Calculated properties

Task: estimate the r2SCAN result for diffusion of Pt through the fcc Ir lattice (remark: this method missed its lab check).
Answer: relative energy of substitutional Pt, referenced to the most stable Pt state there 0.00 eV and energy of the Pt–vacancy complex on Ir sites above the most stable Pt configuration there 1.50 eV

Task: estimate the PBEsol result for Sr-substituted polar orthorhombic HfO2 with Sr on 6.25% of cation sites and 3.12% of the O sites vacant to compensate it ((001)-oriented film at 0% epitaxial strain, biaxial, one Hf30Sr2O62 special quasirandom structure, uniform switching through the t-phase) (remark: the same calculation in r2SCAN+rVV10 missed its lab check; the tetragonal structure is distorted; real films switch at far lower fields).
Answer: Ec (intrinsic, max. path slope, forward) 13.8 MV/cm and intrinsic coercive field from the maximum slope of the switching path, backward 6.4 MV/cm

Task: estimate the r2SCAN+rVV10 result for a short-circuited Ru(0001)/wurtzite Al0.67Sc0.33N(0001)/Ru(0001) capacitor (10 cation planes thick, ordered alloy with zigzag chains of the rarer cation, hcp Ru strained to fit the film, abrupt single-domain model, planes counted from the interface that the polarization points away from) (remark: not checked against measurements).
Answer: average atoms-in-molecules (AIM) charge per cation in cation layer 1 2.20 e, average atoms-in-molecules (AIM) charge per cation in cation layer 2 2.23 e, average atoms-in-molecules (AIM) charge per cation in cation layer 3 2.23 e, average atoms-in-molecules (AIM) charge per cation in cation layer 4 2.23 e, average atoms-in-molecules (AIM) charge per cation in cation layer 5 2.23 e and average atoms-in-molecules (AIM) charge per cation in cation layer 6 2.23 e

Task: estimate the r2SCAN+rVV10 result for B1-phase GaN with Ca occupying 8.33% and Nb occupying 4.17% of cation sites (zero stress, one Ga42Ca4Nb2N48 special quasirandom structure (SQS)).
Answer: effective coordination of N atoms 5.6 and mean interatomic distance from N to its bonded neighbors 2.118 Å

Task: estimate the ωB97X-D3(BJ) result for the reactant complex of the gas-phase oxidative addition Rh(C2H4)(acac) + HBr → RhH(C2H4)(acac)Br (singlet; acac: acetylacetonate).
Answer: bromine–hydrogen distance for the bond that the reaction cleaves 1.43 Å, Mayer bond order of the reaction's scissile Br–H bond 0.94, rhodium–bromine distance for the bond that the reaction forms 2.48 Å, Rh-Br Mayer bond order (bond formed by the reaction) 0.45, rhodium–hydrogen distance for the bond that the reaction forms 2.90 Å and Rh-H Mayer bond order (bond formed by the reaction) 0.00

Q: What does binary-encounter-Bethe (BEB) theory on G0W0 levels//ωB97X-D3(BJ) give for gaseous AsH(NHMe)2 (name: bis(methylamino)arsine) (remark: not checked against measurements)?
A: The Maxwellian electron-impact ionization rate coefficient at Te = 2 eV is 5.6e-16 m³/s, the Maxwellian electron-impact ionization rate coefficient at Te = 3 eV is 4e-15 m³/s, the Maxwellian electron-impact ionization rate coefficient at Te = 5 eV is 2.4e-14 m³/s and the Maxwellian electron-impact ionization rate coefficient at Te = 10 eV is 1.2e-13 m³/s.

Task: estimate the ωB97X-D3(BJ) result for gaseous Cu(nacnac)(CNMe)⁻ (doublet, anion of: (N,N'-dimethyl-2,4-pentanediiminato)(methyl isocyanide)copper) (remark: the ion is at best metastable).
Answer: q_Hirshfeld(Cu) 0.28 e, Hirshfeld charge on the N,N'-dimethyl-2,4-pentanediiminato ligand -0.62 e, Hirshfeld population charge on the methyl isonitrile ligand -0.65 e, unpaired spin population on copper from Hirshfeld analysis 0.15, Hirshfeld spin population on the N,N'-dimethyl-2,4-pentanediiminato ligand 0.03 and Hirshfeld spin population on the methyl isocyanide ligand 0.82

Task: estimate the PBEsol on rescaled r2SCAN geometries result for an additional Br atom in a-Ta2N (in one cell, at the most stable site, with nearby atoms Ta 2.61, Ta 2.63, Ta 2.71, Ta 2.75, Ta 2.76, N 2.89 Å away, without zero-point energy) (remark: not checked against measurements; a cell of the glass isn't fully settled; a most stable site has a host atom moved to another place, and a lower one may have been missed; a learned potential made the glass).
Answer: E_sol (most stable site, per atom, vs. Br2 gas) -0.10 eV

Task: estimate the r2SCAN+rVV10 result for a shorted capacitor of polar (Pca21) HfO2 (001) between Mo(110) electrodes (8 cation planes thick, bcc Mo strained to fit the film, abrupt single-domain model, polarization counted from cubic fluorite, with 1/2 O added for each outermost cation at its top interface, polarized toward the top interface) (remark: not checked against measurements).
Answer: out-of-plane E-field in the film (negative if depolarizing) -1.0 MV/cm

Q: What does PBEsol give for interstitial N (N_i) in 4H-carborundum (polytype 4H, total charge Q = -1) (remark: from a small supercell, whose images affect the defect strongly)?
A: The interatomic distance r(N–Si) to the 3rd closest Si atom is 1.99 Å, the k_stretch(N–Si) for the 3rd nearest Si is 1.0 eV/Å², the 2nd shortest N-C interatomic distance around N is 2.35 Å, the N–C stretching force constant for the 2nd nearest C atom is 7.0 eV/Å², the separation between nitrogen and its 4th closest neighboring silicon atom is 2.45 Å and the spring constant along the line from nitrogen to the 4th closest silicon atom is 2.0 eV/Å².

Task: estimate the r2SCAN result for Cl interstitial migration in TiAlN2 [I4_1/amd] (ground state Cl on a N site with the N kicked out, highest saddle point for in-plane migration in (001), Cl coordinated by 2 Al, 4 N and 3 Ti, host N displaced from lattice sites).
Answer: d_min(Cl-Al) 2.06 Å, d_min(Cl-N) 2.15 Å, d_min(Cl-Ti) 2.19 Å and distance from Cl to the nearest ideal N lattice site (vacant) 0.81 Å

Q: What does TASK give for H interstitial close to the Si(001)/HfSiO4 interface (interface 2 (lower (001) face of Si, against HfSiO4), 7.9 Å into the Si, coordinated by 2 Si in charge state +1 and by 1 Si in charge state -1) (remark: one site in one model; shallow levels aren't counted)?
A: The preferred charge state for a Fermi level at the Si valence-band edge is 1 e and the stable charge state with the Fermi level at the conduction band minimum of Si is -1 e.

Q: What does r2SCAN give for interstitial Be in ZrB2 [P6/mmm] (remark: not checked against measurements; may not be converged with the cell's size; it pushes an atom of B off its site)?
A: The Be defect formation energy (reference: elemental bulk Be) is 5.78 eV.

Task: estimate the optB86b-vdW on r2SCAN geometries result for a Pt-for-N substitution (Pt_N) in TiTaN2 [I4_1/amd] (ordered phase of the alloy) (remark: not checked against measurements).
Answer: E_sol(Pt) vs. bulk Pt and N2 6.03 eV

Task: estimate the HSE06+rVV10 on r2SCAN+rVV10 geometries result for single Re atom on freestanding 1T-PtS2 monolayer with one S vacancy in the top S layer (adsorbed state reached from the upper face, periodic substrate layer of 47 atoms).
Answer: highest occupied level relative to vacuum on the atom side -6.77 eV and LUMO level, with the atom-side vacuum level as zero -4.15 eV

Q: What does rev-vdW-DF2//r2SCAN+rVV10 give for the etch step (*N)3Si(NH2) + HF(g) + H2O(g) → (*N)2SiF(NH2) + *NH + H2O(g) (HF breaking the Si-N back bond, with H2O as the proton's relay) on amorphous Si3N4 with 4.3 NH2 and 4.3 NH per nm² (at the Si that starts bonded to N at 1.72, N at 1.75, N at 1.77 and N at 1.77 Å, whose 1.77 Å bond breaks, 1.16 nm² cell) (remark: r2SCAN+rVV10 missed its lab check on barriers; a higher saddle may lie on the way; a lower path may exist; its edge-sharing tetrahedra may be unusually reactive; one patch of a glass that a learned potential made; one site of one small amorphous model; the surface is metastable, as it has a lower form)?
A: The ΔE‡ measured from the separated reactants is 0.33 eV.